Simulation summary

HISS run on α-quartz SiO2 (P3221), Fe on Si's site, net spin 3 μB at charge +1 and 4 μB at charge 0 (remark: this method missed its lab check) finished: trap level Et − Ev (+1/0) = 0.72 eV, trap depth Ec − Et (+1/0) = 8.26 eV
r2SCAN + one-dimensional multiphonon theory with HSE06 coupling run on α-Al2O3 (#167), Sb atom occupying an Al lattice site, net magnetization 0 μB (q = +2), 1 μB (q = +1) (remark: one charge is never the lowest (negative U); such values missed their lab check badly, and real capture can be far faster) finished: hole trapping cross-section at 300 K, direct multiphonon mechanism, trap charge +1 before capture = 3.2e-22 cm²
rev-vdW-DF2 on r2SCAN+rVV10 geometries run on a-Si:H with 10 at.% H (H12Si108 model), reaction Si-H + H2 → Si-H + H2 of one molecule with one Si-H bond, at one 1.49 Å bond picked for a low transition state, with the attacked Si bonded to 2 H and 2 Si, and the leaving H to 1 Si (remark: barely checked against measurements; a learned potential made the glass; other bonds change too; probably about 0.2 eV too low, to judge by coupled cluster on molecules; the highest of 2 saddles; a higher saddle may lie on the way) finished: ΔE‡ relative to the molecule's lowest minimum beside the bond = 1.94 eV
BEEF-vdW on rev-vdW-DF2 geometries run on bare Cu(111), ordered monolayer of the alcohol C18H38O (R-OH → RO* + ½ H2, R = octadecyl), 4.55 molecules per nm², 1 per cell (remark: not checked against measurements) finished: monolayer formation energy per molecule from the uncoated substrate and the vapor (negative values favorable) = -1.06 eV, substrate workfunction (WF) before SAM deposition = 4.98 eV
RPBE run on As1 B1 (#216), stretched along [111], otherwise unconstrained (remark: not checked against measurements) finished: engineering tensile strain at peak stress = 14.3 %
HSE06 on r2SCAN geometries run on amorphous In-Ga-Zn oxide (In:Ga:Zn = 4:1:1), In atom (bonded to 5 O; 2.60 Å from the defect) at interstitial H (charge +1; as a hydroxyl; nearest metals In at 2.6 Å, In at 2.6 Å, In at 2.7 Å, In at 3.2 Å and In at 3.5 Å) (remark: such values missed their lab check, which had only other elements; a learned potential made the glass; the structure isn't a minimum in HSE06) finished: ¹¹⁵In quadrupole coupling C_Q (eQV_zz/h) = -266 MHz
r2SCAN+rVV10//rev-vdW-DF2 run on reaction MoCp(NO)* → Mo(NO)* + (Cp)* on Mo(110) (remark: this method puts whole depositions too far uphill; a ligand is bound by another atom than usual) finished: reaction energy E_rxn, non-interacting separate adsorbates = 0.18 eV
rev-vdW-DF2 run on Mo(CH3C(CH2)(CH3)N)((CH3)3CN)(N(CH3)2)2 adsorbed on Si-terminated tetragonal MoSi2(112) (remark: this method missed its lab check) finished: E_form using solid Mo and CH4, NH3 and H2 gases as references = 7.51 eV
r2SCAN+rVV10 run on halite-type GaN with indium replacing 33.3% of the host cations, fully relaxed, single Ga32In16N48 SQS finished: volume per cation = 21.56 Å³
scalar-relativistic CCSD(T) run on single gas-phase pair of neutral H and Ni atoms, lowest electronic state found, relative to the separated-atom limit (remark: not checked against measurements) finished: potential energy of interaction with the atoms 0.25 Å apart = 396.4 eV, potential energy of interaction with the atoms 0.3 Å apart = 255.3 eV, potential energy of interaction with the atoms 0.35 Å apart = 169.2 eV, potential energy of interaction with the atoms 0.4 Å apart = 115.1 eV, potential energy of interaction with the atoms 0.45 Å apart = 80.14 eV, potential energy of interaction with the atoms 0.5 Å apart = 56.93 eV
PBEsol (partly with r2SCAN force constants) + T-matrix and Boltzmann transport run on α-GaN, Ni atom occupying a Ga lattice site, neutral defect with 3 unpaired electrons, concentration 1 × 10²⁰ cm⁻³ (remark: the same calculation in r2SCAN missed its lab check; leaves out scattering by the defect's spin or reorientation) finished: phonon thermal conductivity normal to the c-axis at 300 K = 195 W/mK, κL ∥ c at 300 K = 195 W/mK
HSE06 run on interstitial H in amorphous InGaZnO4 of low density (5.24 g/cm³), 168-atom sample no. 6 (remark: a learned potential made the glass; the activation energy is too high, to judge by measurements) finished: percolation barrier for migration, referenced to the deepest site, charge +1 = 1.46 eV
r2SCAN-D4//ωB97X-D3(BJ) run on gas-phase dissociation SnCl2(NEt2) → SnCl(NEt2) + Cl (remark: not checked against measurements) finished: bond dissociation energy at 0 K = 2.47 eV
RPBE//r2SCAN+rVV10 run on α-AlF3(01-12) at its fivefold site, reaction Al(Me2amd)* + 2 F* → Al vacancy + AlF2(Me2amd)(g) (Me2amd = N,N'-dimethylacetamidinate) at a top Al atom (originally bonded to 5 F), 1.92 nm² cell (remark: not checked against measurements) finished: desorption energy of the etching product = 2.82 eV
r²SCAN run on a-Ga-Zn-O (cation ratio Ga:Zn = 1:5), Ga atom (neighbours O at 1.83, 1.86, 1.87 and 1.97 Å; nearest metal Zn at 2.99 Å; 4.58 Å from the defect) at an O vacancy (charge +1; the missing O was bonded to 1 Ga and 2 Zn; nearest metals Ga at 1.8 Å, Zn at 1.8 Å, Zn at 1.8 Å, Zn at 3.1 Å and Zn at 3.4 Å) (remark: not checked against measurements; a learned potential made the glass; this method's Ga and In couplings were 30 to 70% too small in two measured radicals; the isotropic part lacks core polarization; this form is never the stable one in HSE06) finished: ⁶⁹Ga isotropic hyperfine coupling constant = 107 MHz, ⁶⁹Ga hyperfine tensor eigenvalue closest to zero = 103 MHz, intermediate-magnitude principal component of the gallium-69 hyperfine interaction = 103 MHz, largest-magnitude principal value of the ⁶⁹Ga hyperfine tensor = 115 MHz
LDA run on 180°-twisted (antiparallel) ZrSe2 bilayer whose stacking slides from AbC AcB to AbC BaC, in-plane lattice strained +2% along both axes, site letters run upward, cations lowercase and anions uppercase (remark: not checked against measurements) finished: line energy of a shear domain wall in the Frenkel-Kontorova model = 0.594 eV/nm, EDW (tensile wall, FK model) = 0.912 eV/nm, tensile soliton width (Frenkel-Kontorova model) = 6.81 nm
r2SCAN-D4//ωB97X-D3(BJ) run on gaseous Mo(iPrCp)H2⁻, quintet, anion of: dihydrido(isopropylcyclopentadienyl)molybdenum (remark: the singlet is spin-contaminated, so the true gap may differ much; a ground state's spin is unsure) finished: electronic energy of the singlet state with respect to the quintet state = 0.38 eV
r2SCAN+rVV10 run on Gd-doped zinc-blende GaN (16.7% of cations replaced), fully relaxed, single Ga40Gd8N48 SQS finished: volume per cation = 24.70 Å³
PBE0-D3(BJ)//ωB97X-D3(BJ) run on gas-phase dissociative electron attachment e⁻ + Si(OH)(OMe)3 → Si(OH)(OMe)2⁻ + OCH3 (remark: not checked against measurements) finished: minimum energy thermochemically required for the reaction at 0 K = 3.72 eV
rev-vdW-DF2 run on the reaction SiCl* + H* → HCl* + Si* on Co/Si-terminated CoSi(100) precovered with 16.2 Si per nm², 1.17 nm² cell (remark: not checked against measurements; the surface itself rearranges; the layer rearranges into a lower form than its reference; an adsorbed state may be short-lived; the layer is metastable) finished: reaction energy E_rxn, non-interacting separate adsorbates = 1.47 eV
ωB97M-V/C-PCM//B3LYP-D4 run on the aqueous cleavage of the Si-Si bond of Si(SiH3)(OH)2-SiH3 (a cluster model of silicon) by water (helped by F⁻), 3 further explicit waters, etchant at 1 mol/L, associative path (remark: this method missed its lab check; the change with temperature is unreliable) finished: decadic logarithm of the Eyring–Polanyi rate per bond in s⁻¹ at 80 °C with etchant at 1 mol dm⁻³ = 1.4
PBEsol run on Pd2 Si1 (#189), O atoms randomly occupying interstitial sites, concentration of 3.2 per 100 host sites (remark: many defects may have changed form on relaxing; a cell changed shape, which a film might not allow) finished: theoretical density = 9.44 g/cm3, relative volume difference from the pristine crystal with the same number of sites (uncertain by 0.5 percentage points or more) = 2.3 %
rev-vdW-DF2 run on Bi adatom defect in free-standing monolayer MoTe2 (2H phase) (remark: such values missed their lab check) finished: trap level Et − Ev (+1/0) = 0.21 eV, trap depth Ec − Et (+1/0) = 0.89 eV, vacuum-referenced (+1/0) charge transition level = -4.87 eV, trap level Et − Ev (0/-1) = 0.99 eV, trap depth Ec − Et (0/-1) = 0.12 eV, vacuum-referenced (0/-1) charge transition level = -4.09 eV
HSE06 (relaxed in HSE06) run on N_O in amorphous In-Ga-Zn-O (In:Ga:Zn = 1:1:4), at the oxygen position bound to zinc at 1.87, 1.92 and 1.93 Å and to indium at 2.24 Å before defect formation (remark: a learned potential made the glass; not checked against measurements, and a related check on crystals missed; the RPA puts such levels lower in energy; one site in one model) finished: trap depth Ec − Et (+1/-1) = 0.64 eV
r2SCAN ΔSCF run on In-Ga-Zn oxide (amorphous, 3:1:1 metal atomic ratio), random atom, non-defective (remark: not checked against measurements; a learned potential made the glass) finished: average In 3d binding energy shift of 8 sites with respect to the In average in the defect-free film = 0.00 eV, shift in In 3d core-electron binding energy (ΔCEBE) from the In average of the film without defects, minimum of 8 sites = -0.37 eV, In 3d binding energy minus its mean over In atoms in the defect-free film, highest of 8 sites = 0.43 eV, site-to-site variation (1σ) in the In 3d core-level shift across 8 sites = 0.29 eV, mean In 3d core-level binding-energy shift over the 4 sites bonded to 5 O (relative to the In mean in the defect-free film) = 0.15 eV, mean In 3d core-level binding-energy shift over the 4 sites bonded to 6 O (relative to the In mean in the defect-free film) = -0.14 eV
HSE06 on r2SCAN+rVV10 geometries run on orthorhombic HfO2 (space group Pbca, antipolar), coherent with the (111) plane of the polar phase at +2% biaxial strain, in its own most stable orientation (remark: not checked against measurements) finished: total energy relative to the ferroelectric orthorhombic (Pca2_1) film = -3.1 meV per formula unit
optB88-vdW//r2SCAN+rVV10 run on pristine Ru(0001), reaction MoO2Cl2 → MoO2Cl* + Cl* at a full inhibitor layer of butanal (bound by butanal → C4H7O* + ½ H2; 3.8 per nm²), less one molecule per cell,, 1.57 nm² supercell (remark: not checked against measurements; the inhibitors move aside, over an unknown barrier) finished: reaction energy to the adsorbed products, relative to the separated reactants = -2.71 eV
r2SCAN+rVV10 run on silicon-rich hydrogenated amorphous silicon nitride (SiN:H) with 13% H (modelled as Si52N56H16), reaction Si-H + HF → Si-F + H2 of one molecule with one Si-H bond, at one 1.48 Å bond picked as typical, with the attacked Si bonded to 1 H and 3 N, and the leaving H to 1 Si, in the product (remark: the glass is a bond-switching model) finished: Si···F separation of the attacked centre and the guest molecule's F = 1.60 Å
transition-state theory on optB88-vdW//r2SCAN+rVV10 (no better than guessing on published processes) run on bare W(110) versus amorphous Si3N4 with surface densities of 4.3 nm⁻² NH2 and 4.3 nm⁻² NH, initial uptake of trichloro(cyclopentadienyl)hafnium after the inhibitor bis(dimethylamino)dimethylsilane (100 Pa; a full layer wherever it stays), 10 Pa precursor partial pressure (remark: r2SCAN+rVV10 missed its lab check on sticking probabilities; first steps on ideal surfaces, not a film's selectivity; one patch of a glass that a learned potential made; the limits are for a further step that takes 1 s or no time; the slab has a lower form; this approach missed its lab check on selectivity; uptake on W(110) may be too high) finished: minimum log10 ratio of the uptake rate on W(110) to that on Si3N4 at 150 °C = -16.3, upper estimate of log10 of the uptake rate on W(110) relative to Si3N4 at 150 °C = -15.1
r2SCAN+rVV10 run on AlN (wurtzite), Sc content 33.3% of cation sites, (0001) film, equibiaxial strain +1%, one SQS realization, cell contents Al32Sc16N48 finished: calculated density = 3.368 g/cm3, effective polar phonon frequency for E ⊥ c = 605 cm-1, effective polar-mode frequency along the c-axis = 472 cm-1
r²SCAN run on Al-doped InGaZnO4 (R3m, 4% of Zn sites, 4.9×10²⁰ cm⁻³), non-SOC calculation, crystal with distinct Ga and Zn layers, ordered array of charge-neutral dopants, undoped lattice constants from r2SCAN (remark: not checked against measurements) finished: scattering potential of the dopant for conduction electrons (product of cell volume and r.m.s. matrix element, wave vector change 0.50 Å⁻¹, 0.80 eV from the band edge) = 22 eV Å³
ωB97M-V//ωB97X-D3(BJ) run on gas-phase dissociation ZrF4(OMe2)⁻ → ZrF4⁻ + Me2O (remark: not checked against measurements; the ion is at best metastable; a dipole-bound anion wouldn't show in this basis) finished: dissociation energy D_0 = 0.24 eV